Simulation summary

rev-vdW-DF2 run on the transition state for diffusion of H into the Rh(100) surface, 1.7 H atoms/nm², between its most stable site on the surface and that up to 2.15 Å deep finished: signed vertical distance of H above the clean slab's top atoms = -1.03 Å, shortest H–Rh distance = 1.63 Å, Bader charge of the hydrogen atom = -0.07 e